Calculated properties

crystal  method  remark  result
SiAlON glass (37.1 at.% Si, 2.8 at.% Al, 23.4 at.% O and 36.7 at.% N)  r2SCAN+rVV10  a learned potential made the glass; this method failed its lab check; its conductivities tend to be low  Allen-Feldman thermal conductivity (100 K) 0.459 W/(m K); Allen-Feldman thermal conductivity (150 K) 0.735 W/(m K); Allen-Feldman thermal conductivity (200 K) 0.948 W/(m K); Allen-Feldman thermal conductivity (250 K) 1.11 W/(m K); Allen-Feldman thermal conductivity (400 K) 1.40 W/(m K); Allen-Feldman thermal conductivity (500 K) 1.50 W/(m K)
AlSiON glass (39.7 at.% Al, 4.9 at.% Si, 27.7 at.% O and 27.7 at.% N)  r2SCAN+rVV10  a learned potential made the glass; this method failed its lab check; its conductivities tend to be low  Allen-Feldman thermal conductivity (600 K) 1.88 W/(m K)
Sb-Se-S-Te glass (28 at.% Se, 19 at.% S and 14 at.% Te, balance Sb)  r2SCAN+rVV10  a learned potential made the glass; this method failed its lab check; its conductivities tend to be low  Allen-Feldman thermal conductivity (600 K) 0.174 W/(m K)
Se-Sb-Ge-S glass (25 at.% Sb, 10 at.% Ge and 10 at.% S, balance Se)  r2SCAN+rVV10  a learned potential made the glass; this method failed its lab check; its conductivities tend to be low  Allen-Feldman thermal conductivity (100 K) 0.138 W/(m K); Allen-Feldman thermal conductivity (150 K) 0.146 W/(m K); Allen-Feldman thermal conductivity (200 K) 0.150 W/(m K); Allen-Feldman thermal conductivity (250 K) 0.152 W/(m K); Allen-Feldman thermal conductivity (400 K) 0.154 W/(m K); Allen-Feldman thermal conductivity (500 K) 0.154 W/(m K)
amorphous Ge10Te77Se13  r2SCAN+rVV10  a learned potential made the glass; this method failed its lab check; its conductivities tend to be low  Allen-Feldman thermal conductivity (100 K) 0.121 W/(m K); Allen-Feldman thermal conductivity (150 K) 0.124 W/(m K); Allen-Feldman thermal conductivity (200 K) 0.126 W/(m K); Allen-Feldman thermal conductivity (250 K) 0.126 W/(m K); Allen-Feldman thermal conductivity (400 K) 0.127 W/(m K); Allen-Feldman thermal conductivity (500 K) 0.127 W/(m K)
Se-Ga glass (21 at.% Ga, balance Se)  r2SCAN+rVV10  a learned potential made the glass; this method failed its lab check; its conductivities tend to be low  Allen-Feldman thermal conductivity (600 K) 0.155 W/(m K)
amorphous In74Mg26 oxide  r2SCAN+rVV10  a learned potential made the glass; this method failed its lab check; its conductivities tend to be low  Allen-Feldman thermal conductivity (600 K) 0.917 W/(m K)
aluminum hafnium silicon oxide glass (Hf/(Al+Hf+Si) = 0.3, Si/(Al+Hf+Si) = 0.3)  r2SCAN+rVV10  a learned potential made the glass; this method failed its lab check; its conductivities tend to be low  Allen-Feldman thermal conductivity (600 K) 0.967 W/(m K)
silicon germanium sodium oxide glass (Ge/(Si+Ge+Na) = 0.27, Na/(Si+Ge+Na) = 0.1)  r2SCAN+rVV10  a learned potential made the glass; this method failed its lab check; its conductivities tend to be low  Allen-Feldman thermal conductivity (100 K) 0.407 W/(m K); Allen-Feldman thermal conductivity (150 K) 0.538 W/(m K); Allen-Feldman thermal conductivity (200 K) 0.622 W/(m K); Allen-Feldman thermal conductivity (250 K) 0.680 W/(m K); Allen-Feldman thermal conductivity (400 K) 0.784 W/(m K); Allen-Feldman thermal conductivity (500 K) 0.822 W/(m K)
Ge-Te-Se glass (28 at.% Te and 23 at.% Se, balance Ge)  r2SCAN+rVV10  a learned potential made the glass; this method failed its lab check; its conductivities tend to be low  Allen-Feldman thermal conductivity (100 K) 0.166 W/(m K); Allen-Feldman thermal conductivity (150 K) 0.176 W/(m K); Allen-Feldman thermal conductivity (200 K) 0.180 W/(m K); Allen-Feldman thermal conductivity (250 K) 0.182 W/(m K); Allen-Feldman thermal conductivity (400 K) 0.184 W/(m K); Allen-Feldman thermal conductivity (500 K) 0.184 W/(m K)
Se-As-Si-Ge glass (29 at.% As, 22 at.% Si and 19 at.% Ge, balance Se)  r2SCAN+rVV10  a learned potential made the glass; this method failed its lab check; its conductivities tend to be low  Allen-Feldman thermal conductivity (100 K) 0.179 W/(m K); Allen-Feldman thermal conductivity (150 K) 0.193 W/(m K); Allen-Feldman thermal conductivity (200 K) 0.200 W/(m K); Allen-Feldman thermal conductivity (250 K) 0.203 W/(m K); Allen-Feldman thermal conductivity (400 K) 0.208 W/(m K); Allen-Feldman thermal conductivity (500 K) 0.209 W/(m K)
amorphous Si73Mg27 oxynitride with 73% N  r2SCAN+rVV10  a learned potential made the glass; this method failed its lab check; its conductivities tend to be low  Allen-Feldman thermal conductivity (100 K) 0.506 W/(m K); Allen-Feldman thermal conductivity (150 K) 0.802 W/(m K); Allen-Feldman thermal conductivity (200 K) 1.02 W/(m K); Allen-Feldman thermal conductivity (250 K) 1.19 W/(m K); Allen-Feldman thermal conductivity (400 K) 1.47 W/(m K); Allen-Feldman thermal conductivity (500 K) 1.56 W/(m K)
HfSiZrON glass (21.8 at.% Hf, 8.6 at.% Si, 5.4 at.% Zr, 49.4 at.% O and 14.8 at.% N)  r2SCAN+rVV10  a learned potential made the glass; this method failed its lab check; its conductivities tend to be low  Allen-Feldman thermal conductivity (100 K) 0.361 W/(m K); Allen-Feldman thermal conductivity (150 K) 0.497 W/(m K); Allen-Feldman thermal conductivity (200 K) 0.601 W/(m K); Allen-Feldman thermal conductivity (250 K) 0.679 W/(m K); Allen-Feldman thermal conductivity (400 K) 0.809 W/(m K); Allen-Feldman thermal conductivity (500 K) 0.851 W/(m K)
GeAs2Te2 glass  r2SCAN+rVV10  a learned potential made the glass; this method failed its lab check; its conductivities tend to be low  Allen-Feldman thermal conductivity (600 K) 0.137 W/(m K)
IGZO glass (Zn:In:Ga = 57:29:14)  r2SCAN+rVV10  a learned potential made the glass; this method failed its lab check; its conductivities tend to be low  Allen-Feldman thermal conductivity (100 K) 0.466 W/(m K); Allen-Feldman thermal conductivity (150 K) 0.596 W/(m K); Allen-Feldman thermal conductivity (200 K) 0.682 W/(m K); Allen-Feldman thermal conductivity (250 K) 0.740 W/(m K); Allen-Feldman thermal conductivity (400 K) 0.826 W/(m K); Allen-Feldman thermal conductivity (500 K) 0.851 W/(m K)
aluminum titanium oxide glass (Ti/(Al+Ti) = 0.46)  r2SCAN+rVV10  a learned potential made the glass; this method failed its lab check; its conductivities tend to be low  Allen-Feldman thermal conductivity (600 K) 1.63 W/(m K)
SiAlLaON glass (16.6 at.% Si, 12.1 at.% Al, 11.7 at.% La, 40.5 at.% O and 19 at.% N)  r2SCAN+rVV10  a learned potential made the glass; this method failed its lab check; its conductivities tend to be low  Allen-Feldman thermal conductivity (600 K) 0.961 W/(m K)
Ge2Sb2Te5 glass  r2SCAN+rVV10  a learned potential made the glass; this method failed its lab check; its conductivities tend to be low  Allen-Feldman thermal conductivity (100 K) 0.150 W/(m K); Allen-Feldman thermal conductivity (150 K) 0.156 W/(m K); Allen-Feldman thermal conductivity (200 K) 0.158 W/(m K); Allen-Feldman thermal conductivity (250 K) 0.160 W/(m K); Allen-Feldman thermal conductivity (400 K) 0.161 W/(m K); Allen-Feldman thermal conductivity (500 K) 0.161 W/(m K)
Ge-Te-Si glass (36 at.% Te and 22 at.% Si, balance Ge)  r2SCAN+rVV10  a learned potential made the glass; this method failed its lab check; its conductivities tend to be low  Allen-Feldman thermal conductivity (600 K) 0.184 W/(m K)
AlSiCaON glass (16.6 at.% Al, 16.6 at.% Si, 8.3 at.% Ca, 42 at.% O and 16.4 at.% N)  r2SCAN+rVV10  a learned potential made the glass; this method failed its lab check; its conductivities tend to be low  Allen-Feldman thermal conductivity (100 K) 0.468 W/(m K); Allen-Feldman thermal conductivity (150 K) 0.686 W/(m K); Allen-Feldman thermal conductivity (200 K) 0.842 W/(m K); Allen-Feldman thermal conductivity (250 K) 0.953 W/(m K); Allen-Feldman thermal conductivity (400 K) 1.14 W/(m K); Allen-Feldman thermal conductivity (500 K) 1.21 W/(m K)
titanium silicon lanthanum oxide glass (Si/(Ti+Si+La) = 0.24, La/(Ti+Si+La) = 0.13)  r2SCAN+rVV10  a learned potential made the glass; this method failed its lab check; its conductivities tend to be low  Allen-Feldman thermal conductivity (600 K) 1.10 W/(m K)
(In0.52Ga0.48)2O3 glass  r2SCAN+rVV10  a learned potential made the glass; this method failed its lab check; its conductivities tend to be low  Allen-Feldman thermal conductivity (600 K) 0.895 W/(m K)
zinc gallium germanium oxide glass (Ga/(Zn+Ga+Ge) = 0.17, Ge/(Zn+Ga+Ge) = 0.17)  r2SCAN+rVV10  a learned potential made the glass; this method failed its lab check; its conductivities tend to be low  Allen-Feldman thermal conductivity (100 K) 0.462 W/(m K); Allen-Feldman thermal conductivity (150 K) 0.591 W/(m K); Allen-Feldman thermal conductivity (200 K) 0.673 W/(m K); Allen-Feldman thermal conductivity (250 K) 0.728 W/(m K); Allen-Feldman thermal conductivity (400 K) 0.811 W/(m K); Allen-Feldman thermal conductivity (500 K) 0.835 W/(m K)
Se-Te-As glass (28 at.% Te and 26 at.% As, balance Se)  r2SCAN+rVV10  a learned potential made the glass; this method failed its lab check; its conductivities tend to be low  Allen-Feldman thermal conductivity (600 K) 0.142 W/(m K)
As-S-Ga glass (36 at.% S and 28 at.% Ga, balance As)  r2SCAN+rVV10  a learned potential made the glass; this method failed its lab check; its conductivities tend to be low  Allen-Feldman thermal conductivity (100 K) 0.194 W/(m K); Allen-Feldman thermal conductivity (150 K) 0.216 W/(m K); Allen-Feldman thermal conductivity (200 K) 0.226 W/(m K); Allen-Feldman thermal conductivity (250 K) 0.232 W/(m K); Allen-Feldman thermal conductivity (400 K) 0.239 W/(m K); Allen-Feldman thermal conductivity (500 K) 0.241 W/(m K)
silicon lanthanum hafnium oxide glass (La/(Si+La+Hf) = 0.36, Hf/(Si+La+Hf) = 0.27)  r2SCAN+rVV10  a learned potential made the glass; this method failed its lab check; its conductivities tend to be low  Allen-Feldman thermal conductivity (600 K) 0.728 W/(m K)
amorphous Hf59Al18Zr18Ti5 oxide  r2SCAN+rVV10  a learned potential made the glass; this method failed its lab check; its conductivities tend to be low  Allen-Feldman thermal conductivity (100 K) 0.400 W/(m K); Allen-Feldman thermal conductivity (150 K) 0.573 W/(m K); Allen-Feldman thermal conductivity (200 K) 0.707 W/(m K); Allen-Feldman thermal conductivity (250 K) 0.807 W/(m K); Allen-Feldman thermal conductivity (400 K) 0.972 W/(m K); Allen-Feldman thermal conductivity (500 K) 1.02 W/(m K)
zinc silicon oxide glass (Zn0.78Si0.22O1.22)  r2SCAN+rVV10  a learned potential made the glass; this method failed its lab check; its conductivities tend to be low  Allen-Feldman thermal conductivity (100 K) 0.428 W/(m K); Allen-Feldman thermal conductivity (150 K) 0.538 W/(m K); Allen-Feldman thermal conductivity (200 K) 0.607 W/(m K); Allen-Feldman thermal conductivity (250 K) 0.654 W/(m K); Allen-Feldman thermal conductivity (400 K) 0.729 W/(m K); Allen-Feldman thermal conductivity (500 K) 0.753 W/(m K)
Sb-Se-Ge glass (33 at.% Se and 31 at.% Ge, balance Sb)  r2SCAN+rVV10  a learned potential made the glass; this method failed its lab check; its conductivities tend to be low  Allen-Feldman thermal conductivity (100 K) 0.159 W/(m K); Allen-Feldman thermal conductivity (150 K) 0.167 W/(m K); Allen-Feldman thermal conductivity (200 K) 0.171 W/(m K); Allen-Feldman thermal conductivity (250 K) 0.172 W/(m K); Allen-Feldman thermal conductivity (400 K) 0.174 W/(m K); Allen-Feldman thermal conductivity (500 K) 0.174 W/(m K)
amorphous La60Zr40 oxynitride with 5% N  r2SCAN+rVV10  a learned potential made the glass; this method failed its lab check; its conductivities tend to be low  Allen-Feldman thermal conductivity (600 K) 0.856 W/(m K)
Te-As-S-Ge glass (30 at.% As, 16 at.% S and 11 at.% Ge, balance Te)  r2SCAN+rVV10  a learned potential made the glass; this method failed its lab check; its conductivities tend to be low  Allen-Feldman thermal conductivity (600 K) 0.131 W/(m K)
SiN0.389 glass (2.377 g/cc)  r2SCAN+rVV10  a learned potential made the glass; this method failed its lab check; its conductivities tend to be low  Allen-Feldman thermal conductivity (100 K) 0.417 W/(m K); Allen-Feldman thermal conductivity (150 K) 0.582 W/(m K); Allen-Feldman thermal conductivity (200 K) 0.684 W/(m K); Allen-Feldman thermal conductivity (250 K) 0.748 W/(m K); Allen-Feldman thermal conductivity (400 K) 0.840 W/(m K); Allen-Feldman thermal conductivity (500 K) 0.866 W/(m K)